First-principles data

crystal  space group  functional  energy of mixing from CdTe and HgTe in the P42/mnm structure [meV/atom]
CdHgTe2  Pmn2_1  MS-PBEl  5.062
CdHg3Te4  Amm2  Stillinger-Weber (force field)  -0.343